Simulation summary

rhombohedral Li4YAs2 (space group No. 166) | G0W0 from r2SCAN | lifetime of electrons at 2 eV by G0W0 3.4 fs | inelastic mean free path of electrons at 2 eV by G0W0 1.5 nm | inelastic mean free path of electrons at 5 eV by G0W0 0.8 nm | lifetime of holes at 2 eV by G0W0 12.4 fs | inelastic mean free path of holes at 2 eV by G0W0 5.0 nm
cubic copper germanide (space group No. 221) | G0W0 from r2SCAN | lifetime of electrons at 2 eV by G0W0 12.7 fs | inelastic mean free path of electrons at 2 eV by G0W0 15.3 nm | inelastic mean free path of electrons at 5 eV by G0W0 4.3 nm | lifetime of holes at 2 eV by G0W0 19.2 fs | inelastic mean free path of holes at 2 eV by G0W0 3.09 nm